Computed values

According to GGA-PBEsol, the band of the O-H stretch of hydrogen-bonded OH bonded to Si (the higher in wavenumber of 2 such; one mode per cell) at the reacting site before the step Ta-O-H* + HfCl4 → Ta-O-HfCl3* + HCl (earlier: TaCl5 binds at O-H and loses Cl as HCl, then H2O replaces the grafted group's Cl with OH, releasing HCl (four times)) on α-cristobalite SiO$_2$(101) with a single-silanol density of 4.9 nm⁻² (lateral cell size 1.6 nm²) (remark: not checked against measurements) has an infrared intensity (per cell, field normal to the surface) of 14 km/mol.
According to HSE, C on N's site next to interstitial H in β-Si3N4 [P63/m] (on the N site with 3 Si neighbours at a mean 1.74 Å, net spin 1 μB at charge -1 and 0 μB at charge -2, in a metastable form at charge -2) (remark: one charge is never the lowest (negative U); the pair isn't bound at some charges; such values missed their lab check) has an emission width at 0 K (hole capture at charge -2) of 0.78 eV.
At the r²SCAN level, the Sc$_{Si}$–Si$_{C}$ center in 4H-carborundum [P6$_3$mc] (4H polytype, charge +3, Cs symmetry, local vibrational mode: the 3rd highest of 3, mostly of atoms other than the defect's Si, in a phonon gap) shows a share of the mode's kinetic energy (on a C 1.91 Å from the defect's Si) of 0.51, a share of the mode's kinetic energy (on a Si 2.43 Å from the defect's Si) of 0.04, a share of the mode's kinetic energy (on a Si 2.39 Å from the defect's Si) of 0.04, a share of the mode's kinetic energy (on a Si 2.44 Å from the defect's Si) of 0.04 and a share of the mode's kinetic energy (on a C 1.88 Å from the defect's Si) of 0.02.
According to r2SCAN with a full core hole, an O atom (neighbours Ga at 1.92 Å (which has 5 O), Zn at 1.97 Å (5 O), Zn at 1.98 Å (4 O), Zn at 2.08 Å (4 O)) in amorphous InGaZnO_x (In/Ga/Zn molar ratio 1/3/6) (undefected host, quenched structure no. 5, broadening width 1 eV, energies corrected to reproduce the experimental peak in ZnO) (remark: such values missed their lab check; a learned potential made the glass) has an onset of the O K-edge absorption (where the cross-section reaches 0.25 Mb) of 532.41 eV, a centroid of the O K-edge absorption (over 528 to 548 eV) of 538.70 eV, a peak energy of the O K-edge absorption (1st of 3 peaks) of 534.4 eV, a peak energy of the O K-edge absorption (2nd of 3 peaks) of 538.2 eV and a peak energy of the O K-edge absorption (3rd of 3 peaks) of 540.5 eV.